Calculated properties

Q: What does PBEsol give for Ni substituting for Si at the (114)[1-10] symmetric tilt grain boundary in C11b WSi2 (one solute atom per 0.82 nm²) (remark: not checked against measurements)?
A: The E_seg at the most stable segregation site, relative to a substitutional site in bulk WSi2 (negative if bound) is -1.82 eV.